r2SCAN gives orthorhombic Sc6Ag5Zn intermetallic (space group No. 71) a resistivity times mean free path along worst axis of 12.4 ×10⁻¹⁶ Ω m². r2SCAN+rVV10 predicts that monoclinic lanthanum aluminum selenide (La6AlSe5) (space group No. 12) has a resistivity times mean free path along worst axis of 25.1 ×10⁻¹⁶ Ω m². r2SCAN gives monoclinic lanthanum hafnium tantalum nitride (LaHfTaN3) (space group No. 11) a resistivity times mean free path along worst axis of 45.2 ×10⁻¹⁶ Ω m². r2SCAN gives orthorhombic scandium carbide (Sc2C) (space group No. 63) a resistivity times mean free path along worst axis of 62.4 ×10⁻¹⁶ Ω m² and a spin polarisation of current of -19 %. r2SCAN+rVV10 gives tetragonal iron vanadium selenide (FeVSe2) (space group No. 115) a resistivity times mean free path along worst axis of 560 ×10⁻¹⁶ Ω m² and a spin polarisation of current of -100 %. r2SCAN predicts that IrAl4Ge (space group I41/amd) has a resistivity times mean free path along worst axis of 17.5 ×10⁻¹⁶ Ω m². r2SCAN predicts that TiV2Re3 (space group P4/mmm) has a resistivity times mean free path along worst axis of 10.7 ×10⁻¹⁶ Ω m². r2SCAN gives tetragonal strontium iridium palladium germanide (Sr2IrPd3Ge4) (space group No. 115) a resistivity times mean free path along worst axis of 67.5 ×10⁻¹⁶ Ω m². r2SCAN gives tetragonal Ni4RhAl5 intermetallic (space group No. 123) a resistivity times mean free path along worst axis of 10.7 ×10⁻¹⁶ Ω m². r2SCAN predicts that monoclinic Mg2Ag3Au2 intermetallic (space group No. 12) has a resistivity times mean free path along worst axis of 12.9 ×10⁻¹⁶ Ω m². r2SCAN predicts that Y3Pd2AuIn3 (space group P-62m) has a resistivity times mean free path along worst axis of 29.4 ×10⁻¹⁶ Ω m². r2SCAN predicts that monoclinic Mg12In5Bi2 intermetallic (space group No. 12) has a resistivity times mean free path along worst axis of 24.2 ×10⁻¹⁶ Ω m². r2SCAN gives orthorhombic cobalt boride (Co3B) (space group No. 63) a resistivity times mean free path along worst axis of 12.1 ×10⁻¹⁶ Ω m² and a spin polarisation of current of 54 %. r2SCAN gives CuAg2Au9 (space group P4/mmm) a resistivity times mean free path along worst axis of 10.3 ×10⁻¹⁶ Ω m². r2SCAN gives trigonal TaV3C2As2 (space group No. 156) a resistivity times mean free path along worst axis of 13.7 ×10⁻¹⁶ Ω m². r2SCAN predicts that hexagonal Sc5Ga3Al intermetallic (space group No. 193) has a resistivity times mean free path along worst axis of 41.9 ×10⁻¹⁶ Ω m² and a spin polarisation of current of 3 %. r2SCAN predicts that tetragonal indium zirconium telluride (InZrTe) (space group No. 129) has a resistivity times mean free path along worst axis of 37.6 ×10⁻¹⁶ Ω m². r2SCAN+rVV10 gives Y8P3Te3S (space group R-3m) a resistivity times mean free path along worst axis of 76.2 ×10⁻¹⁶ Ω m². r2SCAN predicts that rhombohedral Ba2PdAuAl6 intermetallic (space group No. 166) has a resistivity times mean free path along worst axis of 34.0 ×10⁻¹⁶ Ω m². r2SCAN gives hexagonal hafnium zirconium tin nitride (HfZrSnN) (space group No. 187) a resistivity times mean free path along worst axis of 32.4 ×10⁻¹⁶ Ω m². r2SCAN gives tetragonal CaPd12Bi3 intermetallic (space group No. 123) a resistivity times mean free path along worst axis of 67.2 ×10⁻¹⁶ Ω m². r2SCAN gives tetragonal yttrium nickel iridium phosphide (Y2Ni3IrP4) (space group No. 115) a resistivity times mean free path along worst axis of 31.8 ×10⁻¹⁶ Ω m². r2SCAN predicts that rhombohedral CaSc2Ni9 intermetallic (space group No. 166) has a resistivity times mean free path along worst axis of 21.2 ×10⁻¹⁶ Ω m² and a spin polarisation of current of 1 %. r2SCAN predicts that hexagonal Ti4GeC3 (space group No. 194) has a resistivity times mean free path along worst axis of 16.8 ×10⁻¹⁶ Ω m².